With r2SCAN, we obtain for the trigonal Li2Ni3Zn4 (10-11) surface in P-3m1, #164 (no spin) a specific surface energy of 1.26 J m⁻².
With r²SCAN+rVV10, we obtain for Mg3Ga2S6 in R3 a bulk elastic modulus of 44 GPa.